Q: What does DFT-r2SCAN give for AgCuNiSn (R-3m)?
A: The length of lattice vector a is 4.385 Å and the c-axis length is 21.50 Å.

Q: What does DFT-HSE06 give for Ge(Sn) in Cd2SnSe4 (#82) (substituted fraction x = 1/5)?
A: The length of lattice vector a is 5.844 Å, the c-axis length is 11.87 Å, the average bond length at the dopant site (4 nearest neighbors) is 2.377 Å and the per-atom volume change ΔV/V0 is -1.277 %.

Q: What does DFT-r2SCAN give for Zn(Ru) (site 2 of 2) in 9R-BaRuO3 (#166) (substituted fraction x = 1/6)?
A: The length of lattice vector a is 5.763 Å, the c-axis length is 21.61 Å, the average bond length at the dopant site (6 nearest neighbors) is 2.086 Å and the per-atom volume change ΔV/V0 is 0.667 %.

Task: estimate the DFT-r2SCAN result for PdAg8 (I4/mmm).
Answer: length of lattice vector a 8.642 Å, c-axis length 4.089 Å, D_calc 10.54 g/cc, average distance from each atom to its closest neighbor 2.859 Å and minimum interatomic distance 2.853 Å

Q: What does DFT-PBEsol give for Gd substituting for La in La2AuIn8 (P4/mmm) (1 in 8)?
A: The length of lattice vector a is 4.761 Å, the c-axis length is 12.19 Å, the average bond length at the dopant site (13 nearest neighbors) is 3.319 Å and the per-atom volume change ΔV/V0 is -0.642 %.

Q: What does DFT-r2SCAN give for Na(Li) in K2Li2RhO4 (#12) (12.5% Na doping)?
A: The length of lattice vector a is 12.00 Å, the lattice parameter b is 3.249 Å, the c-axis length is 6.023 Å, the average bond length at the dopant site (4 nearest neighbors) is 2.127 Å and the per-atom volume change ΔV/V0 is 3.847 %.

Task: estimate the DFT-HSE06 result for Sc6IrO12 (R-3).
Answer: length of lattice vector a 9.226 Å and c-axis length 8.709 Å

Q: What does DFT-r2SCAN give for As(N) (next to 2 Nb and 3 Ta) in ordered Ta0.5Nb0.5N (#150) (substituted fraction x = 1/18)?
A: The length of lattice vector a is 5.288 Å, the c-axis length is 5.870 Å, the average bond length at the dopant site (5 nearest neighbors) is 2.387 Å and the per-atom volume change ΔV/V0 is 3.888 %.

Task: estimate the DFT-r2SCAN result for P(O) (site 3 of 3) in Y3BiO3 (#2) (substituted fraction x = 1/12).
Answer: length of lattice vector a 3.866 Å, lattice parameter b 6.916 Å, c-axis length 10.87 Å, average bond length at the dopant site (4 nearest neighbors) 2.674 Å and per-atom volume change ΔV/V0 3.987 %

Task: estimate the DFT-r2SCAN result for As(S) in a sheet of YZnPS (substituted fraction x = 1/8).
Answer: length of lattice vector a 4.040 Å, thickness excluding van der Waals radii 9.586 Å, average bond length at the dopant site (3 nearest neighbors) 2.752 Å and relative change in area per atom 0.822 %

Task: estimate the DFT-r2SCAN result for Hf4ZnInC2 (#187).
Answer: length of lattice vector a 3.287 Å and c-axis length 14.49 Å

Task: estimate the DFT-r2SCAN result for Sc substituting for Ti in Sr2HfTiO6 (C2/m) (1 in 4).
Answer: length of lattice vector a 9.839 Å, lattice parameter b 5.683 Å, c-axis length 5.716 Å, average bond length at the dopant site (6 nearest neighbors) 2.065 Å and per-atom volume change ΔV/V0 1.780 %